2H-VS2 (0001), S-terminated, with V beneath
functional: r2SCAN+rVV10
cleavage energy per unit area: 23.1 meV/Å^2
scalar surface stress ½ Tr f (positive if tensile): 0.0 N/m

Zr3Hf2P2Te4 (0001) (R-3m), Te-terminated, with Hf beneath
functional: r2SCAN+rVV10
cleavage energy per unit area: 22.9 meV/Å^2
scalar surface stress ½ Tr f (positive if tensile): 0.1 N/m

CuC4N2H4Cl2 (100) (C2/m), terminated by 2 H, with Cl beneath
functional: r2SCAN+rVV10
cleavage energy per unit area: 22.5 meV/Å^2
scalar surface stress ½ Tr f (positive if tensile): 0.1 N/m

C5H8O5Zn (100) (P2_1/c), H-terminated, with H beneath
functional: r2SCAN+rVV10
cleavage energy per unit area: 13.5 meV/Å^2
scalar surface stress ½ Tr f (positive if tensile): 0.0 N/m

C2H7FeO8P (010) (P2_1/c), H-terminated, with O beneath
functional: r2SCAN+U+rVV10
cleavage energy per unit area: 58.7 meV/Å^2
energy of occupied surface states above the valence band maximum: 0.11 eV
scalar surface stress ½ Tr f (positive if tensile): 0.3 N/m

Y2C (P-3m1), (0001) surface, ending in Y over C
functional: r2SCAN+rVV10
cleavage energy per unit area: 108.6 meV/Å^2
scalar surface stress ½ Tr f (positive if tensile): 0.1 N/m

La2Te5 (010) (Cmcm), terminated by 2 Te, with La beneath
functional: r2SCAN+rVV10
cleavage energy per unit area: 21.9 meV/Å^2
scalar surface stress ½ Tr f (positive if tensile): 0.0 N/m

ZrSe3 (010) (Cmcm), terminated by 2 Se, with Zr beneath
functional: r2SCAN+rVV10
cleavage energy per unit area: 18.7 meV/Å^2
scalar surface stress ½ Tr f (positive if tensile): 0.0 N/m

PtMnS4 (100) (C2/m), terminated by 2 S, with MnPt beneath
functional: r2SCAN+rVV10
cleavage energy per unit area: 21.9 meV/Å^2
scalar surface stress ½ Tr f (positive if tensile): 0.3 N/m

InGeSe (0001) (R-3m), Se-terminated, with In beneath
functional: r2SCAN+rVV10
cleavage energy per unit area: 16.5 meV/Å^2
scalar surface stress ½ Tr f (positive if tensile): 0.1 N/m

Sb2SeS2 (0001) (R-3m), S-terminated, with Sb beneath
functional: r2SCAN+rVV10
cleavage energy per unit area: 18.9 meV/Å^2
scalar surface stress ½ Tr f (positive if tensile): 0.2 N/m

Li2TeO3 (C2/c), (001) surface, ending in Te over O
functional: r2SCAN+rVV10
cleavage energy per unit area: 19.5 meV/Å^2
scalar surface stress ½ Tr f (positive if tensile): 0.0 N/m

PbO-type FeSe (001), Se-terminated, with 2 Fe beneath
functional: r2SCAN+rVV10
cleavage energy per unit area: 21.9 meV/Å^2
scalar surface stress ½ Tr f (positive if tensile): 0.1 N/m

Sb4Te3 (0001) (R-3m), Te-terminated, with Sb, Te, Sb, Te and Sb beneath
functional: r2SCAN+rVV10
cleavage energy per unit area: 20.5 meV/Å^2
scalar surface stress ½ Tr f (positive if tensile): 0.2 N/m

2H-GaS (0001), S-terminated, with Ga beneath
functional: r2SCAN+rVV10
cleavage energy per unit area: 15.6 meV/Å^2
scalar surface stress ½ Tr f (positive if tensile): 0.1 N/m

AlOCl (001) (Pmmn), Cl-terminated, with Al beneath
functional: r2SCAN+rVV10
cleavage energy per unit area: 15.6 meV/Å^2
scalar surface stress ½ Tr f (positive if tensile): 0.0 N/m